First-principles data

r²SCAN predicts that In on In2AsP(110) has an areal energy density of the interface of 0.403 J/m².
r²SCAN+rVV10 gives a face-centered cubic Ag(111)/tetragonal CuAlS₂(110) stack a smallest cross-interface atomic separation of 2.59 Å and an interfacial dipole energy of -0.470 eV.
r²SCAN+rVV10 gives a cubic HfRu(111)/cubic SiC₂N₄(111) stack a smallest cross-interface atomic separation of 2.11 Å.
r²SCAN+rVV10 with HSE06 band edges predicts that ZrSiSe/GeSe monolayer (remark: this method failed a lab check: a barrier's change between two contacts, against spectra) has an electron Schottky barrier of 1.52 eV and a hole Schottky barrier of 0.354 eV.
r²SCAN+rVV10 with HSE06 band edges gives a body-centered tetragonal In(101)/cubic AlSb(111)B Schottky contact (remark: this method failed a lab check: a barrier's change between two metals on one substrate) an electron Schottky barrier of 1.12 eV and a hole Schottky barrier of 0.432 eV.
r²SCAN+rVV10 with HSE06 band edges predicts that a cubic NaCl(100)/orthorhombic Bi₂GeO₅(110) junction, fit 2 has a VBO (NaCl − Bi₂GeO₅) of -0.875 eV and a CBO (NaCl − Bi₂GeO₅) of 2.28 eV.
r²SCAN+rVV10 gives P63/mmc Ru(0001) on P-3m1 La2O3(0001) a smallest cross-interface atomic separation of 2.14 Å and an interfacial dipole energy of 1.84 eV.
r²SCAN predicts that TaIr₆Ga in Fm3̄m has a formation energy of -0.40 eV per atom.